Ag<sub>2</sub>Cs<sub>2</sub>PaTe<sub>4</sub> (C2/m)
functional: r2SCAN+rVV10
net magnetic moment μ: 0.00 Bohr magnetons per atom

Cr3MoSe8 (Pm)
functional: r2SCAN+rVV10
net magnetic moment μ: 0.00 Bohr magnetons per atom

Co<sub>2</sub>FePt (I4/mmm)
functional: r2SCAN
net magnetic moment μ: 1.81 Bohr magnetons per atom

NaCeSe2 (R-3m)
functional: r2SCAN+rVV10
net magnetic moment μ: 0.25 Bohr magnetons per atom

Ni<sub>6</sub>TiZn (P4/mmm)
functional: r2SCAN
net magnetic moment μ: 0.16 Bohr magnetons per atom

Cr<sub>4</sub>KO<sub>8</sub> (I4/m)
functional: r2SCAN+U
net magnetic moment μ: 0.69 Bohr magnetons per atom
experiment: saturation moment per atom = 0.68 μB

InNa<sub>2</sub>S<sub>4</sub>Ti (P2/m)
functional: r2SCAN
net magnetic moment μ: 0.00 Bohr magnetons per atom

Ba<sub>2</sub>Sr (P-3m1)
functional: r2SCAN
net magnetic moment μ: 0.00 Bohr magnetons per atom

F<sub>6</sub>K<sub>3</sub>Np (P2<sub>1</sub>/c)
functional: r2SCAN
net magnetic moment μ: 0.40 Bohr magnetons per atom

Br<sub>6</sub>CeNa<sub>3</sub> (R3)
functional: r2SCAN+U
net magnetic moment μ: 0.10 Bohr magnetons per atom

GdMnNO (P4/nmm)
functional: r2SCAN
net magnetic moment μ: 0.00 Bohr magnetons per atom

Br<sub>6</sub>CuPu (C2/m)
functional: r2SCAN+U+rVV10
net magnetic moment μ: 0.38 Bohr magnetons per atom